compound & system & functional & mean Si–O distance (defect Si to 2 O neighbours) [Å] & mean F–La distance (defect F to 3 La neighbours) [Å] \\
\hline
hexagonal La2O3 & F replacing O next to Si replacing La, q = 0, 4-fold coordinated O site, C1 symmetry (nearly Cs) & RPBE at r2SCAN's lattice & 1.747 & 2.488 \\